Calculated properties

Calculations on Nᵢ–Si(Hf) in monoclinic HfO₂ (charge +2, spin 1/2, about C1 symmetry, nucleus: O with 3 Hf at 2.05 to 2.13 Å, 2.51 Å from the atom with the most spin) with r2SCAN on HSE06 geometries yield a net spin within the atom's Voronoi cell of 0.014 electrons.
Calculations on Co(Si) in beta-SiC (3C polytype, charge -1, spin 2, about D2d symmetry, nucleus: Si with 4 C at 1.88 to 1.89 Å, 6.16 Å from the atom with the most spin, mean of 4 alike) with HSE06 hybrid DFT yield a net spin within the atom's Voronoi cell of 0.002 electrons and a p-projected spin magnetization within the atom's PAW sphere of 0.001 electrons.
With HSE06 hybrid DFT, we obtain for Crᵢ–Ga(Si) in diamond cubic Si (Fd3̄m, #227) (charge 0, spin 5/2, about C3v symmetry, nucleus: Si with 4 Si at 2.35 to 2.42 Å and 1 Cr at 2.76 Å, 2.76 Å from the atom with the most spin, mean of 3 alike) a net spin within the atom's Voronoi cell of 0.053 electrons, a s-projected spin magnetization within the atom's PAW sphere of -0.001 electrons, a p-projected spin magnetization within the atom's PAW sphere of 0.006 electrons and a Nd↑ − Nd↓ in the atom's PAW sphere of 0.005 electrons.